DFT results

Formula & System & Method & Remark & Result \\
\hline
pristine NiAl (110) facet & surface Ni atom (bonded to 6 Al and 4 Ni, and to 2 C of the adsorbate; 0.1 Å above the adsorbate-free surface's top heavy atom; one of 2 alike) beside intact adsorbed CpH, 1.08 nm⁻² coverage & PBEsol ΔSCF on r2SCAN+rVV10 geometries & its lab check passed, but had no case like this & Ni 2p3/2 binding energy (referenced to the Fermi level, calibrated to one measured line) 852.99 eV; Ni 2p3/2 core-level shift with respect to the substrate line 0.12 eV \\
bare NiSi(010), in the setting Pnma, whose b is the shortest axis & surface Ni atom (bonded to H and 4 Si; 0.2 Å above the adsorbate-free surface's top heavy atom) beside intact adsorbed SiHMe3, coverage 0.89 per nm² & r2SCAN ΔSCF on r2SCAN+rVV10 geometries & its lab check passed, but had no case like this; the thin slab distorts; the surface is metastable, as it has a lower form; its calibration, in a metal, may not carry over & Ni 2p3/2 binding energy (referenced to the Fermi level, calibrated to one measured line) 853.08 eV \\